DFT results

hybrid DFT (HSE06) predicts that Na2PuAlH8 (P2/m, #10) has a calculated minimum direct band gap of 1.46 eV. r²SCAN+rVV10 shifted to the HSE06 gap predicts that NaTl2InBr4 (P2/m, #10) has a calculated blueshift of the absorption onset from the bandgap of 0.13 eV, a lowest photon energy with direct absorption coefficient α_dir ≥ 10 μm⁻¹ of 3.14 eV, a direct absorption coefficient at 589 nm of 1.5 per μm and a limiting efficiency of a 0.5-micrometre-thick solar cell based on the direct absorption spectrum of 19.6 %. DFT (r2SCAN) predicts that BaGa2Al2 (P4/nmm, #129) (remark: metallic, and in good metals electrons carry most of the heat) has a ratio of bulk modulus to shear modulus of 1.46, a speed of longitudinal sound waves of 4.68 km/s, a shear wave velocity of 2.80 km/s, a mean sound velocity v_m of 3.10 km/s, a θ_Debye of 326 K and a lower limit of lattice thermal conductivity of 0.71 W m⁻¹ K⁻¹. DFT (r2SCAN) predicts that eta-Ti3NiAl2O has a ΔH_f of -1.3 eV/atom.